Task: estimate the r2SCAN result for Ge2 In1 Sm2 (P4/mbm, tetragonal).
Answer: shear modulus 38.6 GPa, Young modulus 97.9 GPa, lateral contraction ratio ν 0.27, calculated density 7.81 g/cc, K 70.0 GPa and universal anisotropy index (5G_V/GR + KV/KR − 6) 0.61

Task: estimate the r2SCAN result for TiRuIrIn (F-43m).
Answer: total DOS at the Fermi energy calculated with SOC 0.07 per eV per atom

Q: What does r²SCAN+U+rVV10 shifted to the HSE06 gap give for C12H24Ca2CoN6O24 (P-1)?
A: The long-wavelength limit of the optical refractive index n∞ is 1.66, the high-frequency relative permittivity is 2.75, the index of refraction n for 589 nm light is 1.69, the optical anisotropy Δn in the long-wavelength limit is 0.242, the birefringence at a wavelength of 589 nm is 0.266 and the Abbe's number is 29.

Q: What does r2SCAN give for Al4 Co1 Ir1 Rh2 (R-3m, rhombohedral)?
A: The minimum Co–Al interatomic distance is 2.52 Å, the minimum Rh–Al interatomic distance is 2.52 Å and the minimum Ir–Al interatomic distance is 2.58 Å.